When a surface Mo atom (bonded to 10 Mo, and to N and Sn of the adsorbate; 0.2 Å above the adsorbate-free surface's top heavy atom; one of 3 alike) beside reacted Sn(NMe2)4 (split into C4H12N2Sn (on Mo) and 2 × C2H6N (on Mo)) on Mo(110) (clean surface) (coverage 0.89 per nm²) is calculated with r2SCAN on r2SCAN+rVV10 geometries (remark: other products may be lower), the Bader charge of Mo (ground state) is 0.26 e, the Bader charge of Mo (with the core hole, counting its charge) is -0.18 e and the range of the initial-state Mo 3d5/2 shifts over the like atoms (highest less lowest) is 0.08 eV.
When a single Mo impurity in carbon-doped silicon oxide (SiCOH) with 25% CH<sub>2</sub> bridging (charge 0, mean over cells) is calculated with r²SCAN (remark: the glass is a bond-switching model), the Bader charge of Mo (at the start of migration) is 1.05 e, the net spin moment (at the start of migration) is 2.7 μB, the distance from Mo to its nearest atom (at the start of migration) is 1.73 Å and the strain energy of the glass (at the start of migration) is 7.05 eV.
We ran r²SCAN on a Ta substitutional on Mo (Ta<sub>Mo</sub>) in 2H-MoS<sub>2</sub> (2H polytype, at the measured lattice, charge -1, atom: Mo with 6 S at 2.40 to 2.41 Å, 3.2 Å from the defect) and found that its Bader charge of Mo (ground state) is 1.22 e and its change in the Bader charge of Mo (from the perfect crystal) is -0.02 e.
When interstitial Mo in amorphous Zr<sub>2</sub>Al<sub>2</sub>O<sub>7</sub> (charge 0, mean over cells) is calculated with r²SCAN (remark: a learned potential made the glass), the Bader charge of Mo (at the start of migration) is 0.85 e, the net spin moment (at the start of migration) is 0 μB, the distance from Mo to its nearest atom (at the start of migration) is 2.10 Å and the strain energy of the glass (at the start of migration) is 2.58 eV.
We ran r²SCAN on interstitial Mo in amorphous Nb<sub>2</sub>O<sub>5</sub> (charge +2, mean over cells' lowest sites) (remark: a learned potential made the glass) and found that its Bader charge of Mo is 1.94 e and its net spin moment is 1 μB.
We ran r²SCAN on migration of the Mo interstitial in W<sub>2</sub>C in P-31m and found that its Bader charge of Mo (at the transition state) is 0.02 e, its magnetic moment of Mo (at the transition state) is 0.0 μB, its relaxation volume (at the transition state) is 20.2 Å³, its shortest Mo-C distance (at the transition state) is 2.26 Å and its shortest Mo-W distance (at the transition state) is 2.46 Å.
When one Mo atom on free-standing monolayer 1H-MoS2 with one S vacancy in the upper face, at 4% biaxial tension (where it lands from above) is calculated with r2SCAN+rVV10, the Bader charge of Mo is 0.55 e, the Hirshfeld moment of Mo is 2.16 μB, the net spin moment is 2 μB and the shortest Mo-Mo distance is 2.51 Å.
When Mo on Rh's site at the coherent twin boundary on (111) in Rh in Fm-3m is calculated with r²SCAN, the Bader charge of Mo (on the site nearest the fault plane) is 1.07 e, the distance from Mo to its nearest atom (on the site nearest the fault plane) is 2.662 Å, the Bader charge of Mo (far from the fault) is 1.08 e, the distance from Mo to its nearest atom (far from the fault) is 2.668 Å and the relaxation volume (far from the fault) is 1.5 Å³.
When a Mo atom (bonded to O and 4 Cl, and to O of the surface) of intact adsorbed MoOCl4 on hydroxylated α-cristobalite SiO<sub>2</sub>(101) (single silanols, 4.9 OH/nm²) (coverage 0.61 per nm²) is calculated with r2SCAN on r2SCAN+rVV10 geometries, the Bader charge of Mo (ground state) is 2.41 e.
We ran r2SCAN on r2SCAN+rVV10 geometries on a Mo atom (in C5MoO5; bonded to 5 C, and to 2 Ni and 2 Al of the surface) of reacted Mo(CO)6 (split into C5MoO5 (on Al and Ni) and CO (on Ni)) on bare, unpassivated (110) NiAl (coverage 1.08 per nm²) (remark: other products may be lower) and found that its Bader charge of Mo (ground state) is 1.20 e, its Bader charge of Mo (with the core hole, counting its charge) is 0.86 e and its adsorbate's gain of Bader electrons with the core hole (which overstates the charge transfer) is 0.84.
We ran r²SCAN on a Mo atom (bonded to 2 O at 2.06 to 2.34 Å and 9 Mo at 2.58 to 3.23 Å; in the electrode's outer plane) in a stack of amorphous Al2O3 between Mo(110) electrodes with 6.2 more O per nm² (remark: one small model of the interface; the stack has a lower, rebuilt form) and found that its Bader charge of Mo (ground state) is 0.43 e.
We ran r²SCAN on substitutional Mo on the Ta site at a stacking fault on the (0001) plane in TaSi<sub>2</sub> in P6<sub>2</sub>22 (with a shift of 1/6[2-1-10]) and found that its Bader charge of Mo (on the site nearest the fault plane) is 0.27 e, its distance from Mo to its nearest atom (on the site nearest the fault plane) is 2.611 Å, its Bader charge of Mo (far from the fault) is 0.28 e, its distance from Mo to its nearest atom (far from the fault) is 2.577 Å and its relaxation volume (far from the fault) is -3.1 Å³.
We ran r²SCAN on a Mo substitutional on Ta (Mo<sub>Ta</sub>) in TiTaN<sub>2</sub> in I4<sub>1</sub>/amd (an ordered alloy) and found that its Bader charge of Mo is 1.23 e, its magnetic moment of Mo is 0.0 μB, its relaxation volume is 0.8 Å³, its shortest Mo-N distance is 2.18 Å, its shortest Mo-Ti distance is 2.80 Å and its shortest Mo-Ta distance is 2.81 Å.
When a Mo atom (in MoO2; bonded to 2 O, and to 2 Ru of the surface) of the adsorbed product of the step MoO2Cl* → MoO2* + Cl* (earlier: MoO2Cl2 dissociates at its bond to Cl) on bare Ru(0001) (coverage 0.99 per nm²) is calculated with r2SCAN on r2SCAN+rVV10 geometries (remark: the product may have lower forms), the Bader charge of Mo (ground state) is 1.69 e, the Bader charge of Mo (with the core hole, counting its charge) is 1.25 e and the adsorbate's gain of Bader electrons with the core hole (which overstates the charge transfer) is 1.23.